Relaxed structures from a DFT study of interstitial Cu at the threading screw (c-type) dislocation in ZnO (P63mc)

They can include metastable forms and reference structures, such as a clean host or a free molecule. Learned potentials proposed many of the starting structures, and made any amorphous part.

The defect in the dipole's cell (CuO336Zn336, charge +1), relaxed in r2SCAN:
673
Lattice="17.7143 -19.567 2.6031 20.9673 19.567 -2.603 0 0 10.4225" pbc="T T T"
O 27.65 12.124 -1.498
O 18.047 12.111 -1.397
O 16.452 14.888 -1.382
O 21.235 12.13 -1.269
O 24.447 12.135 -1.303
O 19.623 14.962 -1.16
Zn 14.753 10.242 -1.062
O 22.843 14.954 -1.109
Zn 16.389 7.481 -0.857
Zn 27.7 10.248 -0.918
Zn 16.379 12.992 -0.855
Zn 26.076 7.454 -0.778
Zn 18.001 10.24 -0.794
O 21.226 17.765 -0.843
Zn 19.603 7.442 -0.67
Zn 21.224 10.25 -0.68
Zn 24.46 10.256 -0.721
Zn 26.092 13.047 -0.712
Zn 17.981 4.654 -0.581
Zn 22.842 7.453 -0.642
Zn 22.847 13.049 -0.601
Zn 19.608 13.054 -0.648
Zn 21.219 4.661 -0.476
Zn 24.471 4.657 -0.528
Zn 17.974 15.843 -0.545
Zn 21.227 15.838 -0.408
Zn 19.611 1.882 -0.23
Zn 22.85 1.885 -0.208
O 5.131 4.652 -0.12
O 32.474 1.958 -0.031
Zn 1.887 0.899 0.088
Zn 5.121 0.891 0.086
Zn 37.331 0.891 0.136
O 8.304 4.775 0.078
Zn 14.59 -0.885 0.18
Zn 24.437 -0.884 0.163
Zn 8.315 0.847 0.181
O 9.766 2.131 0.165
O 34.081 4.694 0.208
O 29.114 -2.083 0.329
Zn 27.671 -0.788 0.328
Zn 34.073 0.832 0.273
O 9.991 7.456 0.417
Zn 16.343 -3.66 0.517
Zn 6.731 3.664 0.491
Zn 26.055 -3.655 0.591
O 11.646 4.647 0.599
O 11.596 10.251 0.573
O 30.978 -4.635 0.722
Zn 11.535 1.541 0.746
Cu 30.84 1.593 0.659
O 30.796 4.612 0.728
O 13.214 7.464 0.785
Zn 13.128 -3.585 0.852
Zn 30.866 -1.477 0.901
Zn 9.827 3.924 0.92
Zn 8.28 6.576 0.853
O 29.241 7.441 0.913
O 14.812 10.265 0.918
Zn 27.604 -6.573 0.966
Zn 29.162 -3.91 1.038
Zn 32.569 3.735 0.974
O 8.28 -4.614 1.08
O 13.441 1.995 1.074
O 14.829 4.695 1.135
O 16.423 7.466 1.121
O 27.633 10.241 1.06
O 16.411 13.088 1.12
Zn 11.566 -6.494 1.237
O 32.749 -1.951 1.192
O 9.955 -1.716 1.192
O 27.63 4.605 1.194
Zn 11.538 6.523 1.216
O 26.023 7.439 1.198
O 18.021 10.274 1.183
Zn 30.867 -6.52 1.344
Zn 30.912 6.495 1.349
O 19.607 7.438 1.307
O 22.819 7.446 1.338
O 21.219 10.269 1.298
O 24.427 10.273 1.257
O 19.62 13.099 1.329
O 26.04 13.09 1.269
Zn 9.952 -9.315 1.377
O 5.101 -4.614 1.395
O 17.985 4.61 1.398
Zn 13.138 9.331 1.388
O 22.827 13.088 1.376
O 18.006 15.915 1.432
Zn 9.973 -3.691 1.499
O 21.202 4.622 1.504
O 24.425 4.621 1.455
Zn 29.304 9.315 1.535
Zn 8.35 -6.508 1.607
O 6.713 -1.811 1.569
O 29.231 1.633 1.559
Zn 14.746 12.121 1.557
O 21.221 15.894 1.568
O 3.499 -1.808 1.73
O 35.7 -1.766 1.712
O 16.343 1.768 1.662
O 19.574 1.808 1.75
O 26.019 1.809 1.668
Zn 29.287 3.681 1.663
Zn 13.142 3.825 1.653
Zn 27.687 6.525 1.708
Zn 14.751 6.584 1.653
Zn 16.368 9.342 1.705
Zn 27.666 12.083 1.742
Zn 32.485 -3.814 1.75
O 22.802 1.819 1.771
Zn 26.06 9.316 1.798
Zn 17.984 12.129 1.836
Zn 16.347 14.925 1.82
Zn 17.967 6.517 1.902
Zn 19.596 9.32 1.889
Zn 22.831 9.329 1.925
Zn 24.453 12.126 1.928
Zn 6.76 -3.74 1.996
Zn 16.326 3.72 1.993
Zn 21.206 6.529 2.009
Zn 24.445 6.532 1.957
Zn 21.213 12.124 1.961
O 17.922 -0.994 2.084
O 21.198 -0.979 2.089
O 1.874 0.982 2.069
O 5.138 0.984 2.073
O 37.281 0.997 2.116
Zn 26.066 3.752 2.069
Zn 19.587 14.923 2.074
Zn 22.837 14.911 2.122
Zn 3.509 -3.733 2.164
O 14.559 -1.05 2.213
O 24.462 -0.985 2.152
Zn 11.064 -0.646 2.247
O 8.358 1.012 2.181
Zn 19.57 3.736 2.18
Zn 22.815 3.745 2.204
Zn 8.266 -0.926 2.265
Zn 14.619 0.958 2.285
O 33.915 1.051 2.284
O 19.596 -14.912 2.427
O 19.576 -3.751 2.369
O 22.829 -3.749 2.407
Zn 5.128 -0.957 2.431
O 27.708 -1.014 2.362
Zn 34.004 -0.959 2.37
Zn 21.209 17.691 2.381
O 16.337 -14.909 2.52
O 16.321 -3.754 2.495
Zn 1.89 -0.949 2.481
Zn 37.324 -0.945 2.488
Zn 17.943 0.945 2.456
Zn 21.177 0.95 2.498
Zn 27.444 0.892 2.513
Zn 24.39 0.953 2.493
O 6.754 3.755 2.482
O 17.972 -12.127 2.621
O 21.214 -12.118 2.593
O 19.591 -9.323 2.633
O 17.968 -6.526 2.606
O 21.204 -6.526 2.559
O 26.081 -3.763 2.582
O 24.425 -12.083 2.717
O 16.36 -9.332 2.747
O 22.82 -9.307 2.673
O 24.451 -6.535 2.671
Zn 30.145 0.398 2.726
O 11.543 1.116 2.686
O 14.738 -12.099 2.809
O 14.725 -6.574 2.808
O 13.078 -3.801 2.839
Zn 16.286 -1.808 2.847
Zn 19.557 -1.83 2.804
Zn 22.806 -1.83 2.844
Zn 3.507 1.828 2.794
O 8.348 6.566 2.829
O 26.068 -9.344 2.867
O 27.668 -6.587 2.942
O 30.878 -1.283 2.938
Zn 6.724 1.825 2.904
Zn 35.665 1.816 2.905
O 9.95 3.849 2.871
O 32.441 3.804 2.945
Zn 17.988 -15.879 3.003
Zn 21.215 -15.888 2.983
O 13.102 -9.322 3.012
O 29.269 -3.925 2.997
Zn 26.021 -1.848 3.001
O 9.986 9.316 3.022
O 11.471 -12.126 3.131
Zn 17.97 -4.62 3.119
Zn 21.191 -4.626 3.073
Zn 5.105 4.631 3.102
Zn 14.772 -15.893 3.175
Zn 19.603 -13.083 3.174
Zn 22.812 -13.087 3.224
Zn 19.594 -7.443 3.227
O 11.491 -6.511 3.216
Zn 24.411 -4.635 3.176
Zn 9.82 1.919 3.207
O 11.599 6.495 3.198
Zn 16.384 -13.08 3.28
Zn 17.999 -10.272 3.295
Zn 21.203 -10.264 3.261
Zn 16.396 -7.454 3.345
Zn 22.8 -7.432 3.264
O 30.93 -6.516 3.326
Zn 14.774 -4.674 3.311
O 30.845 6.508 3.329
Zn 24.394 -10.241 3.388
O 9.883 -9.317 3.355
Zn 29.112 -2.05 3.413
Zn 13.193 -1.938 3.401
Zn 8.255 4.68 3.385
Zn 34.158 4.679 3.415
O 13.204 9.292 3.368
Zn 13.176 -13.031 3.539
Zn 14.781 -10.241 3.482
Zn 25.994 -7.477 3.461
Zn 27.552 -4.719 3.507
O 9.768 -3.84 3.468
Zn 32.527 1.93 3.473
O 29.247 9.314 3.515
O 14.817 12.107 3.534
Zn 27.639 -10.246 3.647
Zn 13.167 -7.45 3.639
O 8.251 -6.55 3.586
O 13.137 3.581 3.62
O 29.097 3.845 3.636
O 14.786 6.457 3.627
Zn 9.923 7.444 3.637
O 32.502 -3.641 3.722
O 27.597 6.578 3.684
O 16.41 9.285 3.681
O 27.633 12.11 3.72
Zn 11.554 -10.262 3.791
Zn 29.245 -7.446 3.769
Zn 11.546 -4.623 3.808
O 26.018 9.336 3.775
Zn 11.536 10.249 3.809
O 18.029 12.11 3.811
O 16.447 14.93 3.793
Zn 11.474 4.64 3.853
Zn 30.894 4.632 3.91
O 17.997 6.464 3.879
O 24.416 6.489 3.937
O 19.62 9.291 3.866
O 22.827 9.31 3.903
O 21.232 12.126 3.941
O 24.441 12.149 3.906
Zn 9.951 -7.456 4.003
Zn 30.823 -4.67 3.978
O 6.682 -3.648 3.984
O 11.347 -1.379 3.96
O 16.365 3.643 3.97
O 21.211 6.484 3.987
Zn 13.119 7.437 4.034
O 3.469 -3.673 4.142
O 25.995 3.661 4.056
Zn 29.305 7.455 4.135
O 19.629 14.942 4.056
O 22.85 14.955 4.102
O 8.185 -0.791 4.245
O 30.665 1.441 4.165
O 19.581 3.676 4.157
O 22.795 3.678 4.182
Zn 14.748 10.236 4.152
Zn 9.559 -2.145 4.337
O 14.601 0.838 4.282
Zn 12.756 1.724 4.343
Zn 14.68 4.608 4.327
Zn 27.687 10.236 4.3
Zn 16.367 13.032 4.33
Zn 8.275 -4.764 4.363
Zn 32.213 -1.798 4.443
O 5.066 -0.877 4.409
O 33.999 -0.843 4.36
O 17.922 0.888 4.431
Zn 27.563 4.8 4.437
Zn 16.343 7.43 4.35
Zn 26.027 7.501 4.442
Zn 17.977 10.233 4.41
O 21.245 17.754 4.362
O 1.858 -0.889 4.459
O 37.299 -0.886 4.463
O 27.508 0.83 4.472
O 21.163 0.891 4.475
O 24.363 0.873 4.472
Zn 19.575 7.44 4.537
Zn 21.209 10.247 4.531
Zn 24.44 10.274 4.492
Zn 26.086 13.058 4.5
Zn 5.107 -4.653 4.621
Zn 28.857 2.203 4.6
Zn 17.925 4.64 4.633
Zn 22.814 7.46 4.571
Zn 19.6 13.035 4.561
Zn 22.838 13.052 4.611
Zn 21.176 4.663 4.735
Zn 24.406 4.674 4.687
Zn 17.981 15.808 4.677
O 16.345 -1.876 4.835
O 19.588 -1.875 4.785
O 22.844 -1.877 4.826
O 3.539 1.877 4.774
Zn 16.226 1.855 4.791
Zn 21.231 15.83 4.799
Zn 6.683 -1.871 4.892
Zn 35.632 -1.868 4.859
O 6.833 1.864 4.887
O 35.736 1.889 4.886
O 17.965 -15.808 4.982
O 21.218 -15.816 4.963
Zn 3.479 -1.88 4.968
O 26.114 -1.875 4.986
Zn 19.528 1.879 4.973
Zn 22.76 1.886 5.009
Zn 25.926 1.911 4.975
O 17.964 -4.647 5.098
O 21.217 -4.649 5.052
O 10.165 1.882 5.138
O 5.163 4.645 5.084
O 14.708 -15.808 5.152
O 19.6 -13.036 5.152
O 22.836 -13.031 5.204
O 21.218 -10.236 5.24
O 19.596 -7.442 5.205
O 22.84 -7.433 5.243
O 24.479 -4.651 5.159
O 16.35 -13.034 5.259
O 17.987 -10.256 5.272
O 16.382 -7.481 5.321
O 14.789 -4.772 5.29
O 29.408 -1.914 5.333
Zn 17.969 -0.889 5.307
Zn 21.203 -0.899 5.318
Zn 1.915 0.901 5.296
Zn 5.167 0.893 5.301
Zn 37.368 0.891 5.333
Zn 17.971 -17.732 5.413
O 24.449 -10.227 5.365
O 26.079 -7.458 5.437
O 13.323 -2.127 5.376
Zn 24.448 -0.894 5.384
Zn 14.774 -0.843 5.395
Zn 34.181 0.848 5.45
Zn 8.508 0.886 5.384
O 32.739 2.145 5.441
O 8.416 4.651 5.354
O 34.162 4.795 5.386
O 13.117 -12.996 5.512
O 14.735 -10.226 5.459
O 27.719 -4.671 5.477
Zn 27.767 -0.934 5.528
O 13.101 -7.454 5.622
Zn 19.594 -3.677 5.604
Zn 22.826 -3.686 5.636
O 10.007 7.448 5.615
Zn 19.602 -14.939 5.66
O 29.331 -7.461 5.75
Zn 16.361 -3.661 5.707
Zn 6.753 3.661 5.723
Zn 16.376 -14.94 5.761
Zn 21.208 -12.118 5.826
O 11.496 -10.254 5.771
Zn 17.995 -6.477 5.833
Zn 21.207 -6.48 5.795
O 11.445 -4.643 5.805
Zn 26.052 -3.679 5.83
O 11.636 4.646 5.824
O 11.598 10.25 5.787
Zn 18.001 -12.134 5.856
Zn 19.603 -9.299 5.867
Zn 22.808 -9.288 5.912
Zn 24.432 -6.484 5.909
O 30.818 4.667 5.904
Zn 14.795 -12.104 6.034
Zn 24.398 -12.1 5.966
Zn 16.409 -9.327 5.984
O 9.879 -7.459 5.986
O 30.957 -4.658 5.953
Zn 11.553 -1.541 5.954
Zn 8.337 6.492 6.048
O 13.201 7.444 6.009
Zn 26.032 -9.317 6.102
Zn 14.813 -6.574 6.06
Zn 13.264 -3.92 6.13
Zn 30.957 1.548 6.055
Zn 9.964 3.584 6.063
O 29.234 7.472 6.12
O 14.808 10.251 6.129
Zn 13.168 -9.32 6.241
Zn 27.65 -6.518 6.168
Zn 29.269 -3.638 6.216
Zn 32.638 3.94 6.206
O 8.26 -4.691 6.338
O 9.647 -1.992 6.28
O 14.806 4.614 6.298
O 16.405 7.439 6.325
O 27.645 10.289 6.28
O 16.447 13.017 6.308
Zn 11.563 -12.124 6.363
Zn 11.555 -6.519 6.419
O 13.129 1.715 6.412
O 27.555 4.728 6.411
O 26.004 7.491 6.419
O 18.025 10.238 6.386
O 32.525 -1.766 6.484
Zn 11.523 6.495 6.454
Zn 30.921 6.553 6.547
O 19.609 7.431 6.515
O 22.817 7.451 6.549
O 21.222 10.268 6.51
O 24.424 10.294 6.47
O 19.631 13.085 6.541
O 26.056 13.109 6.48
Zn 9.956 -9.325 6.585
Zn 30.852 -6.52 6.582
O 5.102 -4.603 6.6
O 28.988 1.999 6.572
O 17.982 4.617 6.615
Zn 13.138 9.315 6.598
O 22.836 13.094 6.589
Zn 13.114 3.691 6.717
O 21.202 4.623 6.714
O 24.415 4.63 6.665
Zn 29.31 9.347 6.746
O 18.033 15.908 6.664
Zn 32.466 -3.745 6.826
O 16.367 1.813 6.788
Zn 14.737 6.509 6.826
Zn 14.752 12.112 6.752
O 21.245 15.895 6.777
Zn 8.34 -6.579 6.855
Zn 9.946 -3.822 6.858
O 3.511 -1.804 6.949
O 6.745 -1.765 6.864
O 35.753 -1.827 6.852
O 25.965 1.814 6.943
Zn 29.267 3.938 6.883
Zn 16.362 9.316 6.905
O 19.573 1.815 6.954
O 22.793 1.817 6.988
Zn 27.669 6.619 6.963
Zn 26.067 9.369 7.019
Zn 18.013 12.081 7.048
Zn 17.963 6.524 7.111
Zn 19.606 9.308 7.101
Zn 22.838 9.333 7.137
Zn 24.47 12.146 7.141
Zn 16.439 14.806 7.065
Zn 6.761 -3.717 7.195
Zn 16.323 3.742 7.216
Zn 21.208 6.528 7.222
Zn 24.444 6.54 7.17
Zn 21.23 12.121 7.175
O 17.953 -0.981 7.295
O 21.214 -0.977 7.302
O 1.914 0.98 7.279
O 5.178 0.996 7.284
O 37.355 0.978 7.32
Zn 26.064 3.766 7.295
Zn 19.625 14.906 7.284
Zn 22.864 14.918 7.334
O 17.999 -17.682 7.393
Zn 3.513 -3.73 7.381
O 14.73 -1.012 7.396
O 24.481 -0.984 7.37
O 8.538 1.052 7.418
Zn 19.571 3.74 7.386
Zn 22.815 3.745 7.418
Zn 8.465 -0.955 7.488
Zn 31.375 -0.748 7.528
Zn 12.021 0.641 7.463
Zn 14.815 0.926 7.482
Zn 27.552 0.887 7.527
O 34.172 0.986 7.451
O 19.615 -14.913 7.639
O 22.842 -3.755 7.616
O 19.593 -3.747 7.584
O 27.804 -1.059 7.567
Zn 34.203 -0.955 7.556
Zn 21.268 17.687 7.599
O 16.359 -14.905 7.74
O 16.34 -3.752 7.697
Zn 37.349 -0.961 7.685
Zn 1.9 -0.949 7.692
Zn 5.14 -0.943 7.656
Zn 24.373 0.949 7.745
Zn 17.947 0.959 7.654
Zn 21.17 0.952 7.712
O 6.773 3.756 7.701
O 17.988 -12.125 7.834
O 21.233 -12.125 7.805
O 19.603 -9.326 7.845
O 17.981 -6.528 7.813
O 21.217 -6.532 7.773
O 26.086 -3.755 7.811
O 24.47 -12.125 7.94
O 22.84 -9.323 7.888
O 24.46 -6.534 7.887
O 11.543 -1.122 7.899
O 31.057 1.085 7.916
O 14.771 -12.06 8.01
O 16.378 -9.319 7.96
O 14.748 -6.561 8.037
Zn 19.58 -1.826 8.021
Zn 3.545 1.835 8.001
O 8.365 6.573 8.022
O 26.079 -9.342 8.078
O 27.693 -6.57 8.142
O 13.141 -3.848 8.082
Zn 16.364 -1.822 8.122
Zn 22.823 -1.836 8.05
Zn 6.81 1.809 8.052
O 10.015 3.799 8.05
Zn 18.004 -15.881 8.214
Zn 21.237 -15.887 8.192
O 13.112 -9.305 8.22
O 29.329 -3.787 8.203
Zn 26.073 -1.828 8.188
Zn 35.804 1.829 8.165
O 32.514 3.852 8.17
O 9.983 9.318 8.234
O 11.491 -12.092 8.347
Zn 17.99 -4.625 8.32
Zn 21.206 -4.631 8.284
Zn 5.125 4.624 8.324
Zn 14.776 -15.895 8.369
Zn 19.617 -13.084 8.386
Zn 22.831 -13.095 8.439
Zn 19.605 -7.447 8.438
O 11.491 -6.491 8.401
Zn 24.424 -4.635 8.4
Zn 13.269 -1.917 8.423
Zn 32.761 1.934 8.417
O 11.599 6.509 8.434
Zn 16.393 -13.074 8.485
Zn 18.009 -10.272 8.509
Zn 21.215 -10.269 8.474
Zn 22.815 -7.444 8.476
Zn 8.319 4.674 8.522
O 30.86 6.506 8.528
Zn 24.42 -10.269 8.593
O 9.888 -9.284 8.566
Zn 16.417 -7.452 8.571
O 30.925 -6.507 8.561
Zn 14.837 -4.675 8.597
Zn 27.626 -4.68 8.642
Zn 9.9 1.938 8.614
O 13.206 9.31 8.577
Zn 14.794 -10.214 8.697
Zn 26.019 -7.467 8.659
O 13.322 3.836 8.686
Zn 34.226 4.7 8.655
O 29.252 9.303 8.724
O 14.827 12.109 8.733
Zn 13.214 -12.963 8.761
Zn 13.17 -7.432 8.84
O 8.303 -6.454 8.83
O 32.644 -3.826 8.798
O 9.949 -3.581 8.826
Zn 29.202 -1.931 8.761
O 14.839 6.546 8.806
Zn 27.643 -10.261 8.857
Zn 29.501 1.77 8.935
O 29.293 3.707 8.852
O 27.652 6.484 8.935
Zn 9.922 7.447 8.858
O 16.429 9.321 8.884
Zn 11.561 -10.228 9.006
Zn 29.246 -7.448 8.992
Zn 11.544 4.623 9.025
O 26.042 9.308 8.994
Zn 11.534 10.249 9.017
Zn 11.615 -4.635 9.06
Zn 30.872 -4.629 9.149
O 18.019 6.476 9.092
O 24.439 6.479 9.147
O 19.635 9.292 9.079
O 22.838 9.305 9.115
Zn 9.971 -7.428 9.237
O 6.72 -3.64 9.173
O 11.743 1.371 9.178
O 16.409 3.647 9.205
Zn 30.994 4.656 9.165
O 21.232 6.482 9.199
Zn 13.138 7.452 9.225
O 31.051 -1.339 9.279
O 26.067 3.668 9.268
O 3.5 -3.671 9.359
O 19.623 3.675 9.365
O 22.841 3.679 9.395
Zn 29.325 7.448 9.358
Zn 8.404 -4.603 9.531
Zn 10.319 -1.723 9.547
O 8.479 -0.834 9.487
O 34.243 -0.813 9.54
O 14.908 0.79 9.463
Zn 6.742 -7.42 9.552
O 5.157 -0.886 9.633
O 18.026 0.878 9.632
O 27.826 0.9 9.559
Zn 13.53 2.141 9.554
Zn 27.733 4.647 9.641
Zn 14.812 4.761 9.584
Zn 32.836 -2.133 9.67
O 1.908 -0.89 9.671
O 37.374 -0.877 9.665
O 21.239 0.893 9.689
O 24.494 0.902 9.715
Zn 5.155 -4.631 9.835
Zn 6.853 -1.851 9.995
O 19.567 -1.87 10.002
O 22.838 -1.87 10.033
O 3.504 1.878 9.982
O 6.746 1.879 10.04
O 16.268 -1.862 10.106
Zn 16.406 1.871 10.113
Zn 26.172 1.881 10.092
O 17.987 -15.81 10.196
O 21.235 -15.81 10.171
Zn 3.545 -1.872 10.171
Zn 35.777 -1.89 10.161
O 26.11 -1.838 10.176
O 35.656 1.875 10.15
O 17.937 -4.638 10.303
O 21.205 -4.643 10.264
O 14.743 -15.811 10.36
O 19.601 -13.027 10.364
O 22.837 -13.038 10.416
O 19.581 -7.433 10.417
O 24.467 -4.64 10.38
O 12.937 -1.882 10.354
O 16.357 -13.021 10.466
O 17.973 -10.235 10.486
O 21.211 -10.233 10.451
O 16.342 -7.433 10.546
O 22.829 -7.43 10.453
Zn 17.932 -0.892 10.524
Zn 21.193 -0.899 10.528
Zn 18.023 -17.732 10.629
O 24.437 -10.238 10.568
O 26.047 -7.486 10.636
O 27.639 -4.759 10.622
O 14.679 -4.649 10.566
O 13.138 -12.985 10.736
O 14.733 -10.211 10.673
O 13.085 -7.442 10.819
Zn 19.577 -3.676 10.813
Zn 22.814 -3.678 10.85
Zn 19.621 -14.931 10.87
Zn 16.406 -14.925 10.96
Zn 21.214 -12.116 11.037
O 11.496 -10.244 10.983
O 29.321 -7.453 10.974
Zn 21.198 -6.476 11.004
O 11.454 -4.644 11.032
Zn 18.005 -12.116 11.066
Zn 19.6 -9.292 11.078
Zn 22.807 -9.288 11.117
Zn 17.983 -6.466 11.051
Zn 24.424 -6.48 11.113
Zn 24.409 -12.114 11.163
Zn 16.396 -9.289 11.195
O 9.888 -7.445 11.212
Zn 14.814 -12.082 11.256
Zn 26.017 -9.337 11.31
Zn 14.757 -6.489 11.257
Zn 13.166 -9.299 11.455
Zn 11.572 -12.112 11.573
O 17.965 -17.684 12.61
